Computed values

* RhZn2Ga (space group No. 194): r2SCAN meta-GGA dNN(Rh–Ga) 2.41 Å, dNN(Rh–Zn) 2.59 Å